formula, space group, functional, remark, formation energy referenced to the I222 phases of CaAu2SiSe4 and CaCu2SiSe4 [meV atom⁻¹]
CaCuAuSiSe4, C2, PET-OMat-S+D3(BJ) (machine-learned potential), doubtful: the cell and its end members may not have kept one structure, 6.180